Simulation summary

gas-phase reaction InBr3 → InBr2 + Br / PBE0-D3(BJ) / reactant In-Br distance to the leaving group: 2.436 angstrom / Σ(Wiberg-Mayer bond orders) to the leaving ligand: 0.98 / relaxed force constant of the bond that breaks: 194 N/m / QTAIM charge of the leaving ligand in the reactant: -0.47 e / electronic dissociation energy to unrelaxed fragments: 321 kJ mol⁻¹
the gas-phase reaction InHBr2 → InHBr + Br / PBE0-D3(BJ) / reactant In-Br distance to the leaving group: 2.452 angstrom / Σ(Wiberg-Mayer bond orders) to the leaving ligand: 0.99 / relaxed force constant of the bond that breaks: 183 N/m / QTAIM charge of the leaving ligand in the reactant: -0.52 e / electronic dissociation energy to unrelaxed fragments: 351 kJ mol⁻¹